DFT results

Compound, Symmetry, System, Method, Length of lattice vector a [angstrom], c-axis lattice parameter [angstrom], Average nearest-neighbor distance at the 6-coordinate dopant site [angstrom], Change in cell volume per atom [%]
AlTi4N3, P63/mmc, "chlorine atom occupying a nitrogen lattice site (Cl_N) (site 2 of 2), 5.56% Cl", GGA-PBEsol, 2.990, 23.42, 2.376, 2.494